Compound & Space group & System & Theory & Remark & Result & lab value \\
\hline
In2TiF6 & C2/m & Cl substituting for F (site 1 of 2), 1 in 18 & vdW-DF-C09 & - & calculated largest E$_g$ near the Fermi energy 1.619 eV; calculated occupied-unoccupied gap 1.619 eV & - \\
ZnCd$_2$Mg$_2$S$_5$ & Cm, #8 & substitutional Cu on the Zn site, 1 out of 5 & r2SCAN+D4 & - & calculated largest E$_g$ near the Fermi energy 1.915 eV; calculated occupied-unoccupied gap 0.360 eV & - \\
LaY4LuO9 & Cm & - & HSE06 & - & calculated largest E$_g$ near the Fermi energy 5.415 eV; calculated occupied-unoccupied gap 5.415 eV & - \\
Pb$_6$SSe$_3$Te$_2$ & P4mm, #99 & - & DD-RSH-CAM+SOC & - & calculated largest E$_g$ near the Fermi energy 0.225 eV; calculated occupied-unoccupied gap 0.225 eV & - \\
monoclinic WO3 & P21/c & - & evGW0@r2SCAN & doubtful: the k-mesh, or the interpolation on it, may be too coarse & calculated largest E$_g$ near the Fermi energy 2.748 eV; calculated occupied-unoccupied gap 2.748 eV & band gap 2.6 eV (bulk) \\
MgLiKO$_2$ & C2/m, #12 & neutral vacancy on the O sublattice (5-fold site), cell size N$_{atoms}$ = 30 & DD-RSH-CAM & doubtful & calculated largest E$_g$ near the Fermi energy 3.772 eV & - \\
LaGe$_2$TaO$_8$ & I-4, #82 & - & HISS & - & calculated largest E$_g$ near the Fermi energy 5.673 eV; calculated occupied-unoccupied gap 5.673 eV & - \\
WSi$_2$O$_6$ & C2/c, #15 & - & OFR2 & - & calculated largest E$_g$ near the Fermi energy 1.552 eV; calculated occupied-unoccupied gap 0.330 eV & - \\
NbCl$_3$Br & C2/m, #12 & neutral interstitial Br, cell size N$_{atoms}$ = 30 & HSE06+D3(BJ) & - & calculated largest E$_g$ near the Fermi energy 1.463 eV; calculated occupied-unoccupied gap 1.463 eV; total magnetic moment per cell 1 μB; largest local magnetic moment (spin contribution) 0.446 μB & - \\
W$_2$S$_3$Se & Imm2, #44 & - & rVV10 & - & calculated largest E$_g$ near the Fermi energy 0.900 eV; calculated occupied-unoccupied gap 0.900 eV & - \\
Si & P222$_1$, #17 & neutral lattice vacancy (site 5 of 7), cell size N$_{atoms}$ = 72 & HSE06 & - & calculated largest E$_g$ near the Fermi energy 0.979 eV; calculated occupied-unoccupied gap 0.979 eV & undoped Si (Fd-3m): band gap 1.12 eV (298 K) \\
hexagonal InGaO3 & P63/mmc & - & HSE06 & - & calculated largest E$_g$ near the Fermi energy 3.286 eV; calculated occupied-unoccupied gap 3.286 eV & InGaO3 (β-Ga2O3 type, C2/m): band gap 3.3 eV (approximate) \\
CdMgSTe & Pmm2, #25 & neutral vacancy on the S sublattice, cell size N$_{atoms}$ = 32 & LDA & - & calculated largest E$_g$ near the Fermi energy 1.304 eV; calculated occupied-unoccupied gap 1.304 eV & - \\
Zn$_3$CdSe$_2$Te$_2$ & Amm2, #38 & - & LDA & - & calculated largest E$_g$ near the Fermi energy 0.544 eV; calculated occupied-unoccupied gap 0.544 eV & - \\
SiSe$_2$ & Ibam, #72 & - & HISS+SOC & - & calculated largest E$_g$ near the Fermi energy 3.301 eV; calculated occupied-unoccupied gap 3.301 eV & SiSe2 (phase not stated): band gap 2.4 eV \\
LaS2 & Pnma & P substituting for S (site 2 of 3), 1 in 32 & HSE06 & doubtful & calculated largest E$_g$ near the Fermi energy 0.640 eV; total magnetic moment per cell 1 μB; largest local magnetic moment (spin contribution) 0.292 μB & - \\